With DFT (r2SCAN), we obtain for the (011) surface of Bi2ZrO5 in Pnma a valence band maximum below the vacuum level of 5.5 eV.